MgZnSi₂As₄(110) surface (space group I-4)
functional: DFT (r2SCAN)
specific surface energy: 0.73 J/m²

DyFe₂Al(10-10) surface (space group P-3m1)
functional: DFT (r2SCAN)
specific surface energy: 1.46 J/m²